{"compound": "strontium cadmium germanide (SrCdGe)", "space_group": "No. 62", "system": "positive charge carriers (holes)", "method": "HSE06 + SOC", "Seebeck coefficient at 600 K (doping 1e+20 per cm³) [μV/K]": -6}